Q: What does r2SCAN give for ZrTi4Rh (space group C2/m)?
A: The mean Bader basin volume (Zr) is 17.1 Å³, the mean Bader basin volume (Ti) is 14.9 Å³ and the mean Bader basin volume (Rh) is 27.2 Å³.

Task: estimate the r2SCAN result for MoPd12In3 (space group P4/mmm).
Answer: mean Bader basin volume (Mo) 13.4 Å³, mean Bader basin volume (Pd) 16.1 Å³ and mean Bader basin volume (In) 14.7 Å³

Task: estimate the r2SCAN result for Tl2Ru2O7 (space group Fd-3m).
Answer: mean Bader basin volume (Tl) 16.3 Å³, mean Bader basin volume (Ru) 10.4 Å³ and mean Bader basin volume (O) 11.4 Å³

Task: estimate the r2SCAN result for CaNb2O6 (space group C2/m).
Answer: mean Bader basin volume (Ca) 12.2 Å³, mean Bader basin volume (Nb) 9.5 Å³ and mean Bader basin volume (O) 15.5 Å³

Task: estimate the r2SCAN+rVV10 result for PdTe2Se2 (space group C2/m).
Answer: mean Bader basin volume (Pd) 18.0 Å³, mean Bader basin volume (Te) 29.5 Å³ and mean Bader basin volume (Se) 29.4 Å³

Task: estimate the r2SCAN result for HfCu6Al6 (space group Immm).
Answer: mean Bader basin volume (Hf) 15.9 Å³, mean Bader basin volume (Cu) 16.3 Å³ and mean Bader basin volume (Al) 10.8 Å³

Q: What does r2SCAN+U give for neptunium tetrachloride (space group I41/amd)?
A: The mean Bader basin volume (Np) is 17.8 Å³ and the mean Bader basin volume (Cl) is 28.5 Å³.

Q: What does r2SCAN+rVV10 give for AuClF2 (space group Pnna)?
A: The mean Bader basin volume (Au) is 17.6 Å³, the mean Bader basin volume (Cl) is 22.4 Å³ and the mean Bader basin volume (F) is 14.8 Å³.